{"formula": "AgMg2InSe4", "sg": "Cm", "xc": "r2SCAN+rVV10", "average on-site force constant of Ag [N/m]": 53, "average on-site force constant of Mg [N/m]": 97, "average on-site force constant of In [N/m]": 134, "average on-site force constant of Se [N/m]": 115}
{"formula": "columbite MnNb2O6", "xc": "r2SCAN+U", "average on-site force constant of Mn [N/m]": 130, "average on-site force constant of Nb [N/m]": 515, "average on-site force constant of O [N/m]": 219}
{"formula": "Sr2MgRhO6", "sg": "I4/m", "xc": "DFT-r2SCAN", "average on-site force constant of Sr [N/m]": 89, "average on-site force constant of Mg [N/m]": 170, "average on-site force constant of Rh [N/m]": 638, "average on-site force constant of O [N/m]": 179}
{"formula": "BaZn2Sb2", "sg": "Pnma", "xc": "r2SCAN+rVV10", "average on-site force constant of Ba [N/m]": 48, "average on-site force constant of Zn [N/m]": 73, "average on-site force constant of Sb [N/m]": 109}
{"formula": "ZnO", "sg": "F-43m", "xc": "DFT-r2SCAN", "average on-site force constant of Zn [N/m]": 176, "average on-site force constant of O [N/m]": 206}
{"formula": "SrTaAsO6", "sg": "P312", "xc": "DFT-r2SCAN", "average on-site force constant of Sr [N/m]": 97, "average on-site force constant of Ta [N/m]": 532, "average on-site force constant of As [N/m]": 536, "average on-site force constant of O [N/m]": 244}
{"formula": "AlSe", "sg": "P-6m2", "xc": "r2SCAN+rVV10", "average on-site force constant of Al [N/m]": 154, "average on-site force constant of Se [N/m]": 134}
{"formula": "Ni3PdO6", "sg": "R3", "xc": "r2SCAN+U", "average on-site force constant of Ni [N/m]": 301, "average on-site force constant of Pd [N/m]": 603, "average on-site force constant of O [N/m]": 230}
{"formula": "CrNb4S8", "sg": "P63/mmc", "xc": "DFT-r2SCAN", "average on-site force constant of Cr [N/m]": 163, "average on-site force constant of Nb [N/m]": 298, "average on-site force constant of S [N/m]": 183}
{"formula": "Na3AgO2", "sg": "Ibam", "xc": "DFT-r2SCAN", "average on-site force constant of Na [N/m]": 64, "average on-site force constant of Ag [N/m]": 151, "average on-site force constant of O [N/m]": 116}
{"formula": "zircon-type TbAsO4", "xc": "DFT-r2SCAN", "average on-site force constant of Tb [N/m]": 240, "average on-site force constant of As [N/m]": 804, "average on-site force constant of O [N/m]": 270}
{"formula": "MgB4O7", "sg": "Cmcm", "xc": "DFT-r2SCAN", "average on-site force constant of Mg [N/m]": 173, "average on-site force constant of B [N/m]": 512, "average on-site force constant of O [N/m]": 431}
{"formula": "Mg14ZnMnO16", "sg": "Pmmm", "xc": "r2SCAN+U", "average on-site force constant of Mg [N/m]": 184, "average on-site force constant of Zn [N/m]": 162, "average on-site force constant of Mn [N/m]": 196, "average on-site force constant of O [N/m]": 191}
{"formula": "Lu6Ge4O17", "sg": "P2/c", "xc": "DFT-r2SCAN", "average on-site force constant of Lu [N/m]": 251, "average on-site force constant of Ge [N/m]": 599, "average on-site force constant of O [N/m]": 247}
{"formula": "Lu2Mn2O7", "sg": "Fd-3m", "xc": "r2SCAN+U", "average on-site force constant of Lu [N/m]": 215, "average on-site force constant of Mn [N/m]": 432, "average on-site force constant of O [N/m]": 226}
{"formula": "RhP3", "sg": "Im-3", "xc": "DFT-r2SCAN", "average on-site force constant of Rh [N/m]": 319, "average on-site force constant of P [N/m]": 235}